With r2SCAN+rVV10, we obtain for the reaction AlCl3 → AlCl* + Cl* + Cl* (in which further bonds part too) on bare molybdenum(110) (1.12 nm² cell) (remark: the saddle may be that of another motion) a net Bader charge of the reacting Al atom at the TS of 1.84 e and a net Bader charge of the reacting Cl atom at the TS of -0.79 e.